DFT results

AFQMC on the volume (against r2SCAN) gives 3C-silicon carbide a correction by AFQMC to the volume of 0.3 %. AFQMC on the volume (against r2SCAN+rVV10) predicts that antiperovskite Rb3OBr has a correction by AFQMC to the volume of 1.6 %.